Zn2SnSiP4 in I-4 | r2SCAN+rVV10 | V/N: 20 Å3/atom
SmRu2Si2 (100) in P2_1/m, monoclinic | DFT (r2SCAN) | surface energy per unit area: 1.8 J m⁻²